Simulation summary

crystal; symmetry; system; functional; remark; mass-weighted displacement ΔQ between the charge states (+2/+1) [amu^½ Å]; largest displacement of an atom between the charge states (+2/+1) [Å]
α-quartz SiO2; P3_221, trigonal; carbon on the oxygen site, μ_tot(q = +2) = 0 μB, μ_tot(q = +1) = 1 μB; DD-r²SCAN; one charge is never the lowest (negative U); 1.68; 0.13